Calculated properties

rock-salt strontium telluride [Fm3̄m], +2.4% [001] uniaxial strain, lateral dimensions fixed
functional: DFT (LDA)
E_strain: 5.319 meV per atom
uniaxial stress σ (positive in tension): 2.001 GPa